Simulation summary

compound  case  method  remark  result
elementary step CH3C(CH3)OH* + * → CH3C(CH3)O* + H* on Cu(111)  -  r2SCAN+rVV10//rev-vdW-DF2  not checked against measurements  reaction energy at infinite separation of the adsorbed species -0.59 eV
amorphous HfO2 surface bearing 6.7 OH groups per nm²  reaction [C2H5O]* + MoO2Cl2 → Cl* + [C2H5O]MoO2Cl at a full inhibitor layer of ethanol (bound by EtOH + OH* → C2H5O* + H2O; 5.9 per nm²), 1.19 nm² supercell  rev-vdW-DF2//r2SCAN+rVV10  not checked against measurements; one patch of a glass that a learned potential made  ΔEr for non-interacting reactants going to non-interacting products -0.29 eV
dissociation of adsorbed Al(C2H5)2(CH3) into adsorbed Al(C2H5)2 and CH3 on the Al-terminated Al3Ta(110) surface  -  r2SCAN+rVV10//rev-vdW-DF2  this method puts whole depositions too far uphill  reaction energy at infinite separation of the adsorbed species 0.36 eV
reaction Mo(CH3NCH2)(N(CH3)2)* → Mo(N(CH3)2)* + CH3NCH2* on Mo(110)  -  rev-vdW-DF2  this method puts whole depositions too far uphill  reaction energy at infinite separation of the adsorbed species 0.54 eV
amorphous SiBCN with 8 at.% H (Si28B24N54C8H10 model)  reaction Si-N + H2 → Si-H + H-N of one molecule with one Si-N bond, at one 1.9 Å bond picked for a low product, with the attacked Si bonded to 3 N and 1 C, and the leaving N to 1 B and 2 Si at angles of 103° and 154° to the bond  PBE0-D3(BJ) on r2SCAN+rVV10 geometries  the same calculation in r2SCAN+rVV10 missed its lab check on reaction energies; the glass is a bond-switching model; other bonds change too; this glass's gap and easiest reactions may be those of defects  reaction energy ΔE referenced to the isolated molecule and the bare glass, negative if favorable -1.97 eV
the reaction CH3N(CH)CHCHNCH3* → CH3NCHCH* + CH3NCH* on Co/Si-terminated CoSi(100)  -  r2SCAN+rVV10//rev-vdW-DF2  not checked against measurements; the slab's lower magnetic state isn't used  reaction energy at infinite separation of the adsorbed species -0.30 eV
the reaction CH2CHCHCO* + O* → CHCHCHCO* + OH* on Ru(0001)  -  r2SCAN+rVV10//rev-vdW-DF2  not checked against measurements  reaction energy at infinite separation of the adsorbed species 0.37 eV
porous organosilicate glass (SiCOH) with two methyl groups to three Si (modelled as Si27C18O45H54)  reaction Si-CH3 + NH3 → Si-NH2 + CH4 of one molecule with one Si-CH3 bond, at one 1.84 Å bond picked as typical, with the attacked Si bonded to 3 O and 1 C, and the leaving C to 3 H and 1 Si at angles of 111°, 111° and 112° to the bond  r2SCAN on r2SCAN+rVV10 geometries  the same calculation in r2SCAN+rVV10 missed its lab check on reaction energies; the glass is a bond-switching model  final-state energy relative to the free reactant molecule and pristine glass (by-product in the gas phase, negative if exoergic) -0.70 eV